{"formula": "ordered Pt4Ga0.5Al0.5Ge3", "sg": "No. 6", "xc": "r²SCAN", "E-modulus [GPa]": 176}
{"formula": "PdCr2O6", "sg": "No. 10", "case": "(100)-oriented surface", "xc": "r²SCAN", "specific surface energy [J/m^2]": 1.36}
{"formula": "MgAlHf2N4", "sg": "No. 123", "case": "(100)-oriented surface", "xc": "r²SCAN", "specific surface energy [J/m^2]": 1.40}
{"formula": "Zr6VBr11", "sg": "P-1", "case": "(11-1) surface", "xc": "r²SCAN+rVV10", "specific surface energy [J/m^2]": 0.21}
{"formula": "C15 HfCo2", "sg": "No. 227", "case": "double counting: fixed, kelvin: 600", "xc": "r²SCAN+DMFT at 600 K with a fixed double counting, paramagnetic", "paramagnetic DMFT band gap [eV]": 0.0}
{"formula": "V2Mo2O11", "sg": "No. 9", "xc": "HSE", "calculated Eg (direct) [eV]": 2.46}
{"formula": "InGaS3", "sg": "No. 159", "case": "(10-10)-oriented surface", "xc": "r²SCAN+rVV10", "specific surface energy [J/m^2]": 0.64}
{"formula": "Rh20As3P8", "sg": "No. 123", "xc": "r²SCAN", "bulk modulus K [GPa]": 188}